DFT results

1. cubic PtAg3 (space group Pm-3m), at a pressure of 8 GPa: r2SCAN a-axis length 3.987 Å, density ρ 13.59 g cm⁻³, average nearest-neighbour interatomic distance 2.820 Å, shortest Pt–neighbor distance in the first coordination shell 2.820 Å, longest center-to-vertex distance in the Pt coordination polyhedron 2.820 Å, relative volume change -4.925 %